Computed values

Calculations on the reaction N2H4 → NHNH2* + H* (dissociative adsorption) on SiO2(0001) (α-quartz, bare, siloxane termination) (1.44 nm² surface cell) with HSE06-D3(BJ)//r2SCAN+rVV10 with a CCSD(T) cluster correction (remark: not checked against measurements) yield an adsorption energy prior to reaction (negative values indicate binding) of -0.33 eV. Calculations on the etch step CH3Cl(g) → CH3 (on 1 Ge) + Cl (on 1 Si) (CH3Cl breaking its C-Cl bond) on Si0.5Ge0.5(100)-p(2×2) buckled-dimer surface, no adsorbates (1.22 nm² supercell) with HSE06-D3(BJ)//r2SCAN+rVV10 (remark: not checked against measurements; one random arrangement of the alloy) yield a pre-reaction adsorption energy (negative = favorable) of -0.66 eV and an E_rxn (product minus isolated reactants) of -2.78 eV. With RPBE//r2SCAN+rVV10, we obtain for the reaction Ge2H6(g) → GeH3* + GeH3* (dissociative adsorption; the two halves go to facing atoms of two dimer rows) at whichever two nearby dimer atoms give the lowest path (bare Si and bare Si) on clean Si(001)-2x1 with its in-plane lattice constant changed by +1.5% (surface cell area 2.44 nm²) (remark: not checked against measurements) an adsorption energy prior to reaction, negative for binding of -0.02 eV. With rev-vdW-DF2//r2SCAN+rVV10, we obtain for the reaction CH3(g) + H* → CH4(g) (abstraction by a radical) at a surface Sn atom next to Ge on H-passivated Ge(001)-(2×1) (surface cell area 2.56 nm²) (remark: not checked against measurements; an electron probably moves on adsorption; the surface has already gained unpaired spins) an adsorption energy prior to reaction, negative for binding of -0.81 eV.